crystal & symmetry & theory & formation energy from the elements [eV per atom] \\
\hline
GePbMg$_{2}$O$_{4}$ & Pmm2 & r2SCAN+rVV10 & -1.84 \\